[r2SCAN] hexagonal Na3Sb [P63/mmc], Sn substituting for Sb, 1 in 6: net spin magnetic moment per cell = 1 μB, maximum site-projected spin moment = 0.232 μB
[r2SCAN] ordered Ge0.75Si0.25 [R3m]: unit cell dimension a = 3.965 Å, c-axis length = 19.42 Å